{"formula": "benzaldehyde adsorbed on diamond(100)-(2×1), with one H on each dimer atom", "case": "molecularly adsorbed at 0.99 per nm²", "xc": "r2SCAN+rVV10", "deformation energy of the substrate [eV]": 0.00, "E_def(adsorbate) [eV]": 0.00, "E_int between the deformed adsorbate and surface [eV]": -0.52, "nonlocal correlation contribution to the adsorption energy (dispersion) [eV]": -0.40}
{"formula": "gas-phase conversion of HfCl₄ to Hf(OOH)Cl₃ via protonolysis by H₂O₂ with release of HCl", "xc": "PBE0-D3(BJ)//ωB97X-D3(BJ)", "remark": "the same calculation in ωB97M-V missed its lab check on transition metals' reaction enthalpies", "ΔrH(298 K) [kJ mol⁻¹]": 7.4}
{"formula": "monoclinic ZrO₂", "sg": "P2₁/c", "case": "V(O)–V(O), charge -1, spin 1/2, on the O site with 4 Zr at a mean 2.21 Å and the O site with 4 Zr at a mean 2.21 Å, about Ci symmetry, nucleus: Zr with 7 O at 2.05 to 2.28 Å, 4.07 Å from the atom with the most spin, mean of 2 alike", "xc": "PBEsol on HSE06 geometries", "remark": "not checked against measurements", "⁹¹Zr quadrupole coupling constant CQ [MHz]": -23.5}
{"formula": "quartz (SiO₂)", "sg": "P3₂21", "case": "Liᵢ defect, defect charge 0, electron spin 1/2, point symmetry ~C1", "xc": "DD-PBE0 on HSE06 geometries", "remark": "this charge is never the stable one; its structure isn't quite that of the measured centre", "sum of Li atomic spin populations [electrons]": 0.01, "sum of O atomic spin populations [electrons]": 0.43, "sum of Si atomic spin populations [electrons]": 0.56}
{"formula": "otherwise H-covered Si(001)-2×1", "case": "reaction GeH3CH3(g) → GeH2CH3* + H* (dissociative adsorption) at the two atoms of one dimer (bare Si and bare Si), 2.36 nm² cell", "xc": "transition-state theory on r2SCAN+rVV10", "remark": "this method missed its lab check on barriers", "log10[k(800 °C)/s⁻¹], starting from the adsorbed state": 10.7, "log10[k(1000 °C)/s⁻¹], starting from the adsorbed state": 10.9}
{"formula": "gaseous NiCpH", "case": "name: (cyclopentadienyl)hydridonickel", "xc": "ωB97M-V//ωB97X-D3(BJ)", "remark": "spin-contaminated", "energy of the rearranged cation relative to the cation at the neutral geometry [eV]": -1.69}
{"formula": "splitting of SiF₃–CH₃ (a cluster mimicking low-k organosilica) at the Si–C bond by HF₂⁻ under aqueous conditions", "case": "6 additional explicit H₂O, etchant at 1 mol L⁻¹, associative reaction path", "xc": "PBE0-D3(BJ)/SMD//B3LYP-D4", "remark": "this method missed its lab check; no saddle was found, so a constrained structure stands in for it", "Gibbs free energy of the first transition state (Si-F bond formation and H transfer) relative to the separated reactants at 25 °C [kJ mol⁻¹]": 43.0}
{"formula": "polar Pca2₁ phase of Hf₀.₅Zr₀.₅O₂ with 6.25 cat.% Sc and compensating vacancies on 1.56% of O sites", "case": "(111) film biaxially strained by -1%, one Hf₁₅Zr₁₅Sc₂O₆₃ SQS, P reversal in 32 f.u., lowest path found, path unconstrained", "xc": "PBEsol", "remark": "not checked against measurements", "polarization reversal barrier [meV per formula unit]": 24.0}
{"formula": "Mo₂N(001) slab (β phase, Mo/N termination) with Mo(NH₃)Cl₃ adsorbed", "xc": "rev-vdW-DF2", "remark": "some starts fell apart, so it may be short-lived", "total net Bader charge summed over the adsorbate atoms [e]": -0.82, "ΔΦ_ads at an area of 1.08 nm² per adsorbate [eV]": -0.55, "ω_max of the adsorbate (harmonic) [cm⁻¹]": 3460}
{"formula": "perovskite-phase SrHfO₃ with 2 interstitial hydrogen and 1 strontium vacancy for every 8 formula units", "case": "lowest-energy configuration found, zero stress, space group Pm", "xc": "HSE06 on r2SCAN+rVV10 geometries", "remark": "not checked against measurements", "computed band gap [eV]": 5.55}
{"formula": "gaseous SnH(OMe)2", "case": "name: hydridodimethoxotin", "xc": "binary-encounter-Bethe (BEB) theory on Hartree-Fock orbitals with an ωB97M-V threshold", "remark": "not checked against measurements", "electron collisional ionisation rate coefficient in a Maxwellian plasma with kT_e = 2 eV [m³/s]": 3.2e-16, "electron collisional ionisation rate coefficient in a Maxwellian plasma with kT_e = 3 eV [m³/s]": 2.4e-15, "electron collisional ionisation rate coefficient in a Maxwellian plasma with kT_e = 5 eV [m³/s]": 1.5e-14, "electron collisional ionisation rate coefficient in a Maxwellian plasma with kT_e = 10 eV [m³/s]": 8.1e-14}
{"formula": "Hf₀.₅Zr₀.₅O₂ (T phase, P42/nmc symmetry)", "case": "lattice-matched to the polar phase's (111) plane under +1% biaxial strain, own minimum-energy orientation, cation disorder from a single Hf₁₆Zr₁₆O₆₄ SQS", "xc": "HSE06 on r2SCAN+rVV10 geometries", "remark": "not checked against measurements", "E_HOMO − E_HOMO(polar Pca2_1 film), anion-aligned [eV]": -0.19, "conduction-band-minimum shift from the polar Pca21 film's value, anion-aligned [eV]": 0.06}
{"formula": "gas-phase dissociative ionization e⁻ + SiI(OMe)2 → Si(OMe)2⁺ + I + 2 e⁻", "xc": "ωB97M-V//ωB97X-D3(BJ)", "remark": "not checked against measurements", "thermochemical onset at 0 K [eV]": 9.70}
{"formula": "the reaction Ti(N(CH3)2)3(NH2)(Cp)* → Ti(HN(CH3)2)(N(CH3)2)2Cp(NH)* on N/Ti-terminated TiN(100)", "xc": "harmonic transition-state theory on rev-vdW-DF2", "remark": "this method missed its lab check on barriers; further bonds break past the saddle", "base-10 logarithm of the forward reaction rate constant in s⁻¹ at 200 °C": 3.8, "base-10 logarithm of the forward reaction rate constant in s⁻¹ at 300 °C": 5.9, "base-10 logarithm of the forward reaction rate constant in s⁻¹ at 400 °C": 7.4, "log10 of the reverse rate coefficient in s⁻¹ at 300 °C": -2.8}
{"formula": "anatase TiO2 with 1 Ga for Ti and 1 interstitial Li in 8 formula units", "case": "lowest arrangement found, stress-free, space group P222, the ideal anatase cell's axes a ≤ b", "xc": "r2SCAN+rVV10", "remark": "this method missed its lab check", "soft-mode frequency along the a axis [cm⁻¹]": 110, "soft-mode wavenumber along b [cm⁻¹]": 110, "soft phonon frequency for polarization along c [cm⁻¹]": 71, "ratio of the soft-mode dielectric strength to the ionic permittivity along a": 0.11, "soft-mode fraction of the ionic dielectric constant along b": 0.11, "proportion of the ionic dielectric response along c arising from the soft phonon": 0.24}
{"formula": "H-terminated 4H-SiC(0001̄) (one H per surface C atom)", "case": "band of the C-H stretch of CH bonded to three Si (12 modes per cell), supercell cross-section 1.0 nm²", "xc": "PBEsol", "intensity-weighted harmonic frequency ΣI_iω_i/ΣI_i [cm⁻¹]": 2941}